First-principles data

formula	symmetry	case	method	remark	result	measured
RhSi	Pnma, #62	freestanding (010) thin film (t = 0.46 nm), 3 atomic layers, 300 K, current along [100], by projection on atomic spheres	DFT (r2SCAN)	magnetic here, unlike the bulk, perhaps spuriously; functionals differ widely on its moments	layer-resolved ballistic conductance fraction (layer 1 from the top, mixed Rh–Si plane) 35.7 %; layer-resolved ballistic conductance fraction (layer 2 from the top, mixed Rh–Si plane) 28.5 %	-
RuAl	Pm-3m, #221	Cu_Ru-O_i pair, CsCl type structure, 108-site supercell, 3.72 Å apart, sharing 1 host neighbour, O beside 2 Al and 4 Ru	DFT (r2SCAN)	not checked against measurements; the interaction reaches far, so further shells and periodic images may matter	binding energy (positive for attraction) -0.151 eV	-
clean NiAl(110) surface	-	Cl atom (bonded to W, and to Al of the surface; Cl-W 2.73 Å, Cl-surface Al 2.26 Å; one of 2 alike) of intact adsorbed WCl6, coverage 1.08 per nm²	r²SCAN ΔSCF on r²SCAN+rVV10 geometries	not checked against measurements; partly dissociated, with a bond stretched by over 18%; may be in another magnetic state; at best metastable, as a reacted form is lower	ΔBE(Cl 2p3/2) vs. Cl bonded to W in WCl6(g) (adsorbate-free surface work function Φ added) -2.79 eV; Cl 2p3/2 BE shift, initial-state part (adsorbate-free surface WF added, reference: Cl bonded to W in gas-phase WCl6) -0.55 eV; Cl 2p3/2 BE shift due to final-state effects, referenced to Cl bound to W in WCl6 vapor (WF of the adsorbate-free surface added to the BE) -2.24 eV	-
amorphous Ga-Zn-O with Ga:Zn = 2:1	-	Ga atom (neighbours O at 1.83, 1.85 and 1.85 Å; nearest metal Ga at 2.81 Å; 3.41 Å from the defect) with the most spin in its sphere at an O vacancy holding one H (charge 0; as H on metal; the missing O was bonded to 2 Ga and 1 Zn; nearest metals Ga at 1.6 Å, Zn at 1.8 Å, Ga at 3.0 Å, Zn at 3.3 Å and Ga at 3.4 Å)	LAK on r²SCAN geometries	not checked against measurements; a learned potential made the glass; the isotropic part lacks core polarization; this form is never the stable one in HSE06	a_iso for ⁶⁹Ga 1454 MHz; smallest-magnitude principal value of the ⁶⁹Ga hyperfine tensor 1385 MHz; gallium-69 principal hyperfine parameter A of intermediate magnitude 1389 MHz; largest-magnitude principal value of the ⁶⁹Ga hyperfine tensor 1588 MHz	-
HfO2 (polar orthorhombic Pca2₁) doped with Na on 6.25% of the cation sublattice and charge-balanced by vacancies on 4.69% of O sites	-	stress-free, one quasi-random Hf30Na2O61 cell	r²SCAN+rVV10	-	Bader charge of Na (average) 0.88 e; Bader charge of Hf (average) 2.72 e; Bader charge of O (average) -1.37 e	-
cubic BN	-	Fe substituting for B, net spin 5 μB at charge 0 and 4 μB at charge -1	DD-r²SCAN	-	offset ΔQ of the potential energy curve minima for charge states 0 and -1 0.37 amu^½ Å; max. atomic displacement, 0/-1 0.03 Å	-
β-Si3N4(0001) surface with 6.0 NH2 and 6.0 NH groups per nm²	-	C atom (in a molecule with no bond to the surface; bonded to H, 2 C and Hf; one of 8 alike) of intact adsorbed Hf(MeCp)2Me(OMe), coverage 0.67 per nm²	r²SCAN on r²SCAN+rVV10 geometries	-	Q_Bader of C (ground state) -0.18 e; net Bader charge of the core-ionized carbon atom, core-hole charge included -1.29 e; adsorbate's uptake of Bader electrons in response to core ionisation (overstates the charge transfer) 0.05; highest minus lowest initial-state C 1s core-level shift (CLS) among like atoms 0.21 eV	-
bare Rh(111) surface	-	surface Rh atom (bonded to 9 Rh, and to Ta of the adsorbate; 0.1 Å above the adsorbate-free surface's top heavy atom) beside the adsorbed product of the step TaCl5 → TaCl4* + Cl*, coverage 1.01 per nm²	r²SCAN on r²SCAN+rVV10 geometries	the product may have lower forms	Q_Bader of Rh (ground state) -0.31 e; net Bader charge of the core-ionized rhodium atom, core-hole charge included -0.39 e	-
NbSi2	P6_222, #180	B in an interstitial position, most stable site, B next to 4 Si and 4 Nb, B taken from B2H6 with release of H2	PBEsol on rescaled r²SCAN geometries	not checked against measurements	solution energy E_sol excluding zero-point energy 1.03 eV; impurity solution energy after r2SCAN zero-point correction 0.71 eV	-
Ag at the Σ13 (431)[-111] symmetric tilt grain boundary in fcc Cu	-	substituting for Cu, 1.02 solute atoms per nm²	LAK + Landauer transport	the same calculation in r2SCAN missed its lab check on pure metals' clean boundaries; may not be converged	solute contribution to the specific grain boundary resistance 0.008 fΩ m²; RA 0.155 fΩ m²; electron reflection coefficient R (mean) 15.2 %; ballistic Landauer conductance per unit area 0.9789 ×10¹⁵ S/m²	-
oxygen interstitial close to the amorphous HfO2/amorphous In2O3 interface	-	3.1 Å into the amorphous HfO2 from interface 1, bonded to 3 Hf at charge 0, bonded to 3 Hf at charge -2	hybrid DFT (HSE06)	one site in one model; the defect moves or rebonds away from this site; its depth differs with its charge	total spin magnetization in charge state -2 0.00 μB; shortest bond distance from the O atom, to a neighbouring Hf, charge state -2 2.068 Å; IAO charge of the O atom, charge state -2 -0.79 e	-
α-AlF3(01-12) at its sixfold site	-	reaction Al* + 3 F* + 3 H2O(g) → Al vacancy + Al(OH)3(g) + 3 HF(g) at a top Al atom (originally bonded to 6 F), 1.92 nm² cell	HSE06-D3(BJ)//r²SCAN+rVV10	r2SCAN+rVV10 missed its lab check on which materials etch	ΔE_rxn per atom removed (overall reaction) 6.68 eV	-
gas-phase dissociative electron attachment e⁻ + GeCl3(SMe) → GeCl2(SMe)⁻ + Cl	-	-	CCSD(T)//ωB97X-D3(BJ)	not checked against measurements	0 K thermochemical threshold energy 0.46 eV	-
cubic diamond (C)	-	N–Sn complex (N(C)–Sn(C)), charge 0, spin 1/2, about Cs symmetry, nucleus: C with 4 C at 1.49 to 1.56 Å, 1.49 Å from the atom with the most spin, mean of 2 alike	hybrid DFT (HSE06)	-	smallest-magnitude principal value of the ¹³C hyperfine tensor -23.2 MHz; intermediate-magnitude principal value of the ¹³C hyperfine tensor -26.2 MHz; largest-magnitude principal component of the carbon-13 HFC tensor -27.2 MHz; core polarisation term of the ¹³C isotropic HFCC 2.86 MHz	-
one N atom on free-standing graphene with a 21.8° tilt boundary of pentagons and heptagons	-	-	r²SCAN+rVV10	r2SCAN+rVV10 missed the one such barrier measured; bonds of the sheet break open; only between two bound sites, not for getting free; leaving the opening costs more	penetration barrier through the sheet from the landing site 1.06 eV	-
(001)-oriented P surface	Cmce, #64	black-phosphorus-type structure, axes a < c < b, 17.9 Å slab, relaxed in the 1×1 cell, cut between atomic planes 0.76 Å apart	r²SCAN+rVV10	-	E_vac − EF 5.26 eV	P (black phosphorus, Cmce): work function = 4.03 eV (bulk, before Cs2CO3 deposition, in situ UPS)
AlH(CH3) on γ-TiAl(110), Al-terminated, precovered with F (17.5 nm⁻²)	-	1.37 nm² cell	optB88-vdW//rev-vdW-DF2	the same calculation in rev-vdW-DF2 missed its lab check on clean surfaces; the surface itself rearranges; the layer rearranges into a lower form than its reference; the search may have missed a lower arrangement of the layer; may include a further rebuilding of the surface	energy of formation from Al(s) and CH4(g) -0.12 eV	-
am-In2O3	-	O atom (bonded to 4 In at 2.20 to 2.31 Å), defect-free, quenched sample 6	DFT (r2SCAN)	such values missed their lab check; a learned potential made the glass	NQCC C_Q for ¹⁷O 1.94 MHz; EFG asymmetry parameter η 0.23	-
4H-SiC(000-1) with H on all other sites	-	reaction Al(CH3)3(g) → Al(CH3)2* + CH3* (dissociative adsorption) at two neighbouring top atoms (bare C and bare C), 0.98 nm² cell	r²SCAN+rVV10	not checked against measurements; its electronic state is in doubt	adsorption energy prior to reaction, negative for binding -0.97 eV	-
a bilayer of GaSe-type Ga2SSe (Se-Ga-Ga-S from the bottom) on SnS2 in AbC BccB stacking	-	sites lettered from the bottom, anions in capitals, strained to a common lattice	HSE06 on r²SCAN+rVV10 geometries	not checked against measurements	VBM energy at 0.24 of the way from Γ to K, with the vacuum level above the slab set to zero -6.589 eV; layer-resolved VBM weight (layer 1, numbered bottom to top) 6 %; layer-resolved VBM weight (layer 2, numbered bottom to top) 94 %; CBM at M vs. vacuum (top surface) -5.156 eV; projected weight of the lowest-energy conduction band state on layer 1 from the bottom 98 %; projected weight of the lowest-energy conduction band state on layer 2 from the bottom 2 %	-
*MoF5 + *H → *MoF4 + *HF on tetragonal MoSi2(112), Si-terminated, with 7.3 H/nm² preadsorbed	-	1.24 nm² cell	rev-vdW-DF2	this method missed its lab check on clean surfaces' barriers; the surface itself rearranges; the layer rearranges into a higher form than its reference, and a lower one may exist; the path may rise further; only an estimate, as no saddle converged; further bonds break past the saddle	Ea relative to separately adsorbed reactants 1.86 eV	-
orthorhombic Hf0.5Zr0.5O2(100)/amorphous SiO2 stack	-	O atom (bonded to 1 Zr at 2.05 Å, 2 Hf at 2.08 to 2.20 Å and 1 La at 2.73 Å; bonded to the added La; 2.8 Å into the orthorhombic Hf0.5Zr0.5O2 from the interface) at an O vacancy with 2 La in place of Zr and Hf beside it (charge 0; 0.8 Å into the orthorhombic Hf0.5Zr0.5O2 from the interface) in a stack	PBEsol ΔSCF on HSE06 geometries	atoms' shifts narrowly missed their lab check; one small model of the interface; the alloy is an ordered stand-in	O 1s core-level binding-energy shift relative to the mean line inside the defect-free orthorhombic Hf0.5Zr0.5O2 -0.18 eV; ΔEIS(O 1s) relative to the mean line in defect-free o-Hf0.5Zr0.5O2 -0.23 eV; O 1s core-level shift due to final-state effects, taking as reference the mean line inside the defect-free orthorhombic Hf0.5Zr0.5O2 film 0.05 eV	-
C on O's site with added H near the interface of amorphous Al2O3 on amorphous InGa3Zn2O8	-	5.9 Å into the amorphous InGa3Zn2O8 from interface 1	hybrid DFT (HSE06)	one site in one model; one charge is only metastable; the glass itself may hold the carrier; the passivant doesn't stay bonded at the defect; includes a wider rearrangement of the stack; an unsure charge correction; this method missed its lab check	+5/+1 trap level above the valence band edge of amorphous InGa3Zn2O8 3.15 eV	-
sinoite (Si2N2O)	-	P substituting for Si, net spin 1 μB at charge -2 and 0 μB at charge -3, in a metastable form at charge -2	hybrid DFT (HSE06)	it has rearranged away from the named sites; one charge is never the lowest (negative U); such values missed their lab check	energy released on relaxing charge state -2 from the equilibrium geometry of charge state -3 to its own 1.13 eV; Huang–Rhys factor for lattice relaxation after the charge-state change -3 → -2, evaluated in charge state -2 28; effective phonon energy ħΩ in charge state -2, along the -2/-3 configuration coordinate 34 meV; energy released on relaxing charge state -3 from the equilibrium geometry of charge state -2 to its own 1.13 eV; Huang–Rhys factor for lattice relaxation after the charge-state change -2 → -3, evaluated in charge state -3 27; effective phonon energy ħΩ in charge state -3, along the -2/-3 configuration coordinate 36 meV	-
AlN	-	Ge–O complex (Ge(Al)–O(N)), charge -1, spin 1/2, about C1 symmetry, nucleus: Al with 4 N at 1.85 to 1.90 Å, 3.14 Å from the atom with the most spin	DD-PBE0 on HSE06 geometries	this charge is never the stable one	aluminum-27 nuclear quadrupole coupling eQV_zz/h 3.50 MHz; Voronoi spin population of the atom 0.004 electrons	-
the reaction SiCl3F* → SiCl2F* + Cl* on Si-terminated HfSi(210) (axes b < c < a)	-	-	harmonic transition-state theory on RPBE//rev-vdW-DF2	the saddle is mainly another motion than the bond's breaking	300 °C reverse rate constant per site at unit coverages, log10(k/s⁻¹) -6.7; log10 of the reactive sticking probability at 300 °C -9.2	-
acetylacetone (enol) adsorbed on fluorinated bixbyite Y2O3(111), with 9.3 F per nm²	-	coverage 0.52 per nm², reacted: split into C5H7O2 (on Y) and H (on O), 1 O-H bond opened	r²SCAN+rVV10	not checked against measurements; one of several forms of this termination; other products may be lower	reaction energy for chemisorption from the gas, with reaction at the surface (negative = exothermic) -1.69 eV	-
gaseous SiF2(SH)	-	name: difluoro(sulfanyl)silicon	binary-encounter-Bethe (BEB) theory on G0W0 levels//ωB97X-D3(BJ)	not checked against measurements	rate coefficient for ionization by electron impact (Maxwell–Boltzmann distribution, k_BT_e = 2 eV) 1.9e-16 m³/s; rate coefficient for ionization by electron impact (Maxwell–Boltzmann distribution, k_BT_e = 3 eV) 1.5e-15 m³/s; rate coefficient for ionization by electron impact (Maxwell–Boltzmann distribution, k_BT_e = 5 eV) 1e-14 m³/s; rate coefficient for ionization by electron impact (Maxwell–Boltzmann distribution, k_BT_e = 10 eV) 5.5e-14 m³/s	-
WOClI3 + HI → WOI4 + HCl (gas-phase protonolysis)	-	-	PBE0-D3(BJ)//ωB97X-D3(BJ)	the same calculation in ωB97M-V missed its lab check on transition metals' reaction enthalpies	enthalpy of reaction at 298 K 2.9 kJ/mol	-
Al-site Ti at the commensurate Al3Sc(111)/TiN(111) heterointerface, N-terminated on the TiN side	-	one solute atom per 0.87 nm², matched at 1:4 surface cells, rotated by 0°, TiN strained by -3.4% and -3.4%	DFT (PBEsol)	not checked against measurements; an idealized interface, with no sites tried inside the TiN	E_seg,min (from a substitutional site in bulk Al3Sc, negative if bound) -1.81 eV	-
GaN	-	Li–Sn complex (Li(Ga)–Sn(Ga)), in its lowest form at each charge	hybrid DFT (HSE06)	the spin is unsure; not checked against measurements	formation enthalpy change ΔHf of the defect (q = +1, EF = E_VBM) at -1.5% hydrostatic volumetric strain 171 meV; formation enthalpy change ΔHf of the defect (q = +1, EF = E_VBM) at +1.5% hydrostatic volumetric strain -175 meV; formation enthalpy change of the defect in charge state +1 with -2% equibiaxial strain in the (001) plane, Fermi energy at the valence-band edge 372 meV; formation enthalpy change of the defect in charge state +1 with +2% equibiaxial strain in the (001) plane, Fermi energy at the valence-band edge -328 meV; formation enthalpy change of the defect in charge state +1 with uniaxial loading along [100] to -1% strain, preferred orientation, Fermi energy at the valence-band edge 96 meV; formation enthalpy change of the defect in charge state +1 with uniaxial loading along [100] to +1% strain, preferred orientation, Fermi energy at the valence-band edge -45 meV	-
SiO2	-	recoil event initiated on the silicon sublattice, α-quartz structure, bonded to 4 O, 180-atom cell at 0 K, kicked about 3° off [11-20], 56° from pointing at a bonded neighbour, on a line that passes 0.3 Å from the Si atom 4.9 Å ahead, one trajectory after a recoil of 35.7 eV	PBEsol on r²SCAN geometries	not checked against measurements	trajectory maximum of E_pot − E_pot(perfect crystal) 26.45 eV	-